phonons at Γ and the response to a field (r²SCAN+U) predicts that CsCuO2 [Cmcm] (temperature: 600, bands: hse06, carriers: holes, doping: 19) has a static permittivity, as AMSET was given it of 6.9 and a polar phonon's effective energy of 20 meV.
r²SCANh gives ordered Cd0.25Zn0.75SiAs2 [P-4] an electronic permittivity of 10.33, a lowest optical vibration at Γ of 58 cm⁻¹ and a highest vibration at Γ, with the longitudinal shift of 424 cm⁻¹.